diamond cubic Si (space group Fd-3m), substitutional Re atom, charge +1, spin 1, about Td symmetry | PBEsol on HSE06 geometries (remark: another electronic state than HSE06's; not a gapped ground state in this method) | total spin population on the Re atoms: 0.42 electrons | total spin population on the Si atoms: 1.57 electrons